Calculated properties

Crystal & Case & Method & Remark & Integrated IR absorption intensity per cell, summed over both in-plane polarisations [km/mol] \\
\hline
α-cristobalite SiO2(101) with 4.9 single silanols per nm² & band of the O-C stretch of CH3 bonded to O (mixed with the bend of CH bonded to two C and Hf; 2 modes per cell) at the reacting site after the step O-H* + Hf(MeCp)2Me(OMe) → O-Hf(MeCp)2(OMe)* + CH4, 1.6 nm² cell & PBEsol & not checked against measurements; another conformer than in r2SCAN+rVV10; the product may have lower forms; rough, from few k-points & 140 \\